Calculated properties

| crystal | symmetry | system | theory | ΔEf of the defect at midgap under optimal growth conditions for its formation [eV] |
|---|---|---|---|---|
| rhombohedral aluminum carbide | - | point defect H_i | the study of a defect (r²SCAN, against HSE06's band edges) | 1.34 |
| BBa3KO3Sb2 | P-6m2 | point defect H_i | the study of a defect (r²SCAN, against HSE06's band edges, with one trapped carrier's self-interaction removed) | 1.34 |